At the vdW-DF-cx level, tetradymite-type Sb2Te2Se (R-3m) shows a lattice constant a of 4.200 Å and a lattice constant c of 29.526 Å. When it is measured, a = 4.188, c = 29.937 Å (tetradymite type).
At the revPBE+D3 level, tetragonal MoO<sub>4</sub>Sr shows a lattice constant a of 5.429 Å and a lattice constant c of 12.103 Å. In the lab, it shows a = 5.38, c = 11.98 Å (H0_4 type).